DFT results

Ag6O4Sr (space group Pnna) by r²SCAN -> F_vib including zero-point energy at 50 K 36 meV atom⁻¹, F_vib including zero-point energy at 100 K 30 meV atom⁻¹, F_vib including zero-point energy at 200 K 7 meV atom⁻¹, F_vib including zero-point energy at 298 K -25 meV atom⁻¹, F_vib including zero-point energy at 600 K -167 meV atom⁻¹, F_vib including zero-point energy at 1000 K -413 meV atom⁻¹
Ag3SbTe3 (space group R-3) by r2SCAN+rVV10 -> F_vib including zero-point energy at 50 K 13 meV atom⁻¹, F_vib including zero-point energy at 100 K 4 meV atom⁻¹, F_vib including zero-point energy at 200 K -31 meV atom⁻¹, F_vib including zero-point energy at 298 K -78 meV atom⁻¹, F_vib including zero-point energy at 600 K -267 meV atom⁻¹, F_vib including zero-point energy at 1000 K -577 meV atom⁻¹
I2NbO (space group C2) by r2SCAN+rVV10 -> F_vib including zero-point energy at 50 K 36 meV atom⁻¹, F_vib including zero-point energy at 100 K 31 meV atom⁻¹, F_vib including zero-point energy at 200 K 10 meV atom⁻¹, F_vib including zero-point energy at 298 K -21 meV atom⁻¹, F_vib including zero-point energy at 600 K -158 meV atom⁻¹, F_vib including zero-point energy at 1000 K -398 meV atom⁻¹
CrO4W (space group Cmmm) by r2SCAN+U -> F_vib including zero-point energy at 50 K 76 meV atom⁻¹, F_vib including zero-point energy at 100 K 75 meV atom⁻¹, F_vib including zero-point energy at 200 K 68 meV atom⁻¹, F_vib including zero-point energy at 298 K 55 meV atom⁻¹, F_vib including zero-point energy at 600 K -19 meV atom⁻¹, F_vib including zero-point energy at 1000 K -171 meV atom⁻¹